First-principles data

* Ca2PdCuP2 (P-6m2): PET-OMAD-S (machine-learned potential) elastic constant C44 35.73 GPa, Poisson's ratio (Hill average) 0.280, longitudinal speed of sound in a polycrystal 5.446 km/s, transverse speed of sound in a polycrystal 3.012 km/s, elastic Debye temperature 376.2 K
* Hf2BiKO6 (No. 146): PET-MAD-S 1.6 (machine-learned potential) elastic constant C44 74.40 GPa, Poisson's ratio (Hill average) 0.234, longitudinal speed of sound in a polycrystal 5.054 km/s, transverse speed of sound in a polycrystal 2.978 km/s, elastic Debye temperature 407.4 K
* BiSnMg8Ba4As6 (No. 121): PET-OMat-S (machine-learned potential) elastic constant C44 15.09 GPa, Poisson's ratio (Hill average) 0.353, longitudinal speed of sound in a polycrystal 3.460 km/s, transverse speed of sound in a polycrystal 1.648 km/s, elastic Debye temperature 183.8 K
* Ni8W (No. 139): EAM (force field) elastic constant C44 139.7 GPa, Poisson's ratio (Hill average) 0.336, longitudinal speed of sound in a polycrystal 5.218 km/s, transverse speed of sound in a polycrystal 2.594 km/s, elastic Debye temperature 386.8 K
* GaAu2PtSc4 (No. 166): PET-OMat-S (machine-learned potential) elastic constant C44 29.87 GPa, Poisson's ratio (Hill average) 0.351, longitudinal speed of sound in a polycrystal 4.011 km/s, transverse speed of sound in a polycrystal 1.924 km/s, elastic Debye temperature 240.5 K
* WLi4O5 (No. 79): HSE06 elastic constant C44 93.99 GPa, Poisson's ratio (Hill average) 0.179, longitudinal speed of sound in a polycrystal 4.967 km/s, transverse speed of sound in a polycrystal 3.107 km/s, elastic Debye temperature 491.3 K
* ordered Hg0.4Mg0.6Se (No. 160): SevenNet-0 (machine-learned potential) elastic constant C44 12.38 GPa, Poisson's ratio (Hill average) 0.353, longitudinal speed of sound in a polycrystal 3.564 km/s, transverse speed of sound in a polycrystal 1.700 km/s, elastic Debye temperature 186.3 K
* Gd3ZnO (No. 166), in the MgGd3O lattice: PBEsol elastic constant C44 43.00 GPa, largest spin moment on one atom 6.949 μB, Poisson's ratio (Hill average) 0.229, longitudinal speed of sound in a polycrystal 3.700 km/s, transverse speed of sound in a polycrystal 2.193 km/s, elastic Debye temperature 256.7 K
* CrCu2GeSe4 (No. 121): PET-OMat-S (machine-learned potential) elastic constant C44 21.95 GPa, Poisson's ratio (Hill average) 0.373, longitudinal speed of sound in a polycrystal 3.909 km/s, transverse speed of sound in a polycrystal 1.758 km/s, elastic Debye temperature 208.6 K
* Cu3Ni3Hf2 (No. 155): MACE-MPA-0 (machine-learned potential) elastic constant C44 54.43 GPa, Poisson's ratio (Hill average) 0.407, longitudinal speed of sound in a polycrystal 4.172 km/s, transverse speed of sound in a polycrystal 1.649 km/s, elastic Debye temperature 231.8 K
* CrKS2O8 (No. 147): MACE-MPA-0 (machine-learned potential) elastic constant C44 18.09 GPa, Poisson's ratio (Hill average) 0.199, longitudinal speed of sound in a polycrystal 5.010 km/s, transverse speed of sound in a polycrystal 3.071 km/s, elastic Debye temperature 416.0 K
* Co2Cr4CAs (No. 164), in the Cr4Zn2CAs lattice: PET-OMat-S (machine-learned potential) elastic constant C44 41.43 GPa, Poisson's ratio (Hill average) 0.377, longitudinal speed of sound in a polycrystal 4.715 km/s, transverse speed of sound in a polycrystal 2.097 km/s, elastic Debye temperature 305.2 K
* IrZnF6 (No. 148): SevenNet-l3i5 (machine-learned potential) elastic constant C44 5.75 GPa, Poisson's ratio (Hill average) 0.316, longitudinal speed of sound in a polycrystal 2.399 km/s, transverse speed of sound in a polycrystal 1.244 km/s, elastic Debye temperature 172.3 K
* Mg2Y2O5 (P63/mmc), on the lattice of Mg2Sc2O5: MACE-MPA-0 (machine-learned potential) elastic constant C44 40.53 GPa, Poisson's ratio (Hill average) 0.414, longitudinal speed of sound in a polycrystal 7.663 km/s, transverse speed of sound in a polycrystal 2.933 km/s, elastic Debye temperature 426.4 K
* PbRu2Y3 (No. 123): PET-OMat-S (machine-learned potential) elastic constant C44 30.12 GPa, Poisson's ratio (Hill average) 0.318, longitudinal speed of sound in a polycrystal 3.814 km/s, transverse speed of sound in a polycrystal 1.969 km/s, elastic Debye temperature 231.3 K
* CrSrLi2O4 (No. 121): r²SCAN elastic constant C44 38.10 GPa, largest spin moment on one atom 1.621 μB, Poisson's ratio (Hill average) 0.294, longitudinal speed of sound in a polycrystal 6.199 km/s, transverse speed of sound in a polycrystal 3.349 km/s, elastic Debye temperature 489.9 K
* CdSe (No. 166): PET-OMat-S+D3(BJ) (machine-learned potential) elastic constant C44 9.62 GPa, Poisson's ratio (Hill average) 0.295; vs experiment: CdSe (P63mc): Poisson's ratio = 0.37
* CoPt3 (P4/nmm): PET-OMat-S (machine-learned potential) elastic constant C44 73.12 GPa, Poisson's ratio (Hill average) 0.366, longitudinal speed of sound in a polycrystal 4.087 km/s, transverse speed of sound in a polycrystal 1.878 km/s, elastic Debye temperature 258.3 K
* RuNbSi (No. 189): PET-MAD-S 1.6 (machine-learned potential) elastic constant C44 91.15 GPa, Poisson's ratio (Hill average) 0.320, longitudinal speed of sound in a polycrystal 6.242 km/s, transverse speed of sound in a polycrystal 3.214 km/s, elastic Debye temperature 438.2 K
* Pd3Rh2Fe2 (No. 160): MACE-MPA-0 (machine-learned potential) elastic constant C44 64.96 GPa, Poisson's ratio (Hill average) 0.310, longitudinal speed of sound in a polycrystal 5.139 km/s, transverse speed of sound in a polycrystal 2.699 km/s, elastic Debye temperature 369.8 K
* NiTiC2 (No. 129): PET-OMat-S (machine-learned potential) elastic constant C44 44.78 GPa, Poisson's ratio (Hill average) 0.343, longitudinal speed of sound in a polycrystal 7.191 km/s, transverse speed of sound in a polycrystal 3.517 km/s, elastic Debye temperature 557.0 K
* ordered In0.25Ga0.75As0.75Sb0.25 (No. 156): PBEsol elastic constant C44 26.61 GPa, Poisson's ratio (Hill average) 0.275, Vickers hardness (empirical estimate) 4.743 GPa, longitudinal speed of sound in a polycrystal 4.308 km/s, transverse speed of sound in a polycrystal 2.402 km/s, elastic Debye temperature 270.3 K
* In3NaAs2Se2 (No. 115): PET-MAD-S 1.6 (machine-learned potential) elastic constant C44 8.98 GPa, Poisson's ratio (Hill average) 0.360, longitudinal speed of sound in a polycrystal 3.453 km/s, transverse speed of sound in a polycrystal 1.614 km/s, elastic Debye temperature 175.1 K
* TaTi2 (Fd-3m): PBEsol elastic constant C44 3.56 GPa, largest spin moment on one atom 0.486 μB, Poisson's ratio (Hill average) 0.468
* PbBa2S3 (No. 164), in the Ba2CaS3 lattice: SevenNet-0 (machine-learned potential) elastic constant C44 31.03 GPa, Poisson's ratio (Hill average) 0.323, longitudinal speed of sound in a polycrystal 3.903 km/s, transverse speed of sound in a polycrystal 1.997 km/s, elastic Debye temperature 214.7 K
* Nb3V4 (No. 166): MACE-MPA-0 (machine-learned potential) (remark: doubtful: it relaxed to a cell whose proportions differ from the given one's by over 8%) elastic constant C44 36.68 GPa, Poisson's ratio (Hill average) 0.405, longitudinal speed of sound in a polycrystal 5.270 km/s, transverse speed of sound in a polycrystal 2.109 km/s, elastic Debye temperature 284.4 K
* AgK2Cs3Sb2 (No. 166): MACE-MPA-0 (machine-learned potential) elastic constant C44 4.61 GPa, Poisson's ratio (Hill average) 0.300, longitudinal speed of sound in a polycrystal 2.523 km/s, transverse speed of sound in a polycrystal 1.348 km/s, elastic Debye temperature 128.7 K
* Au3RuMg4 (No. 123): PET-OMat-S (machine-learned potential) elastic constant C44 51.36 GPa, Poisson's ratio (Hill average) 0.337, longitudinal speed of sound in a polycrystal 3.650 km/s, transverse speed of sound in a polycrystal 1.811 km/s, elastic Debye temperature 233.9 K
* AlLi2BSe4 (No. 82): PET-OMAD-S+D3(BJ) (machine-learned potential) elastic constant C44 30.83 GPa, Poisson's ratio (Hill average) 0.344, longitudinal speed of sound in a polycrystal 4.333 km/s, transverse speed of sound in a polycrystal 2.114 km/s, elastic Debye temperature 263.0 K
* Pt5Ni2Si2Ge2 (P3m1): PET-OMat-S (machine-learned potential) elastic constant C44 6.66 GPa, Poisson's ratio (Hill average) 0.442
* RhRuTi4 (No. 123): SevenNet-0 (machine-learned potential) elastic constant C44 37.90 GPa, Poisson's ratio (Hill average) 0.400, longitudinal speed of sound in a polycrystal 5.695 km/s, transverse speed of sound in a polycrystal 2.324 km/s, elastic Debye temperature 313.9 K
* Al3PdPt2Hf3 (No. 189): SevenNet-l3i5 (machine-learned potential) elastic constant C44 31.93 GPa, Poisson's ratio (Hill average) 0.436, longitudinal speed of sound in a polycrystal 3.950 km/s, transverse speed of sound in a polycrystal 1.332 km/s, elastic Debye temperature 173.4 K